Simulation summary

[PET-OMat] monoclinic Mn2CrF6 [P21], temperature: 800: mean CLTE, 300 K to 800 K (MD, universal potential) = 12.7 ppm/°C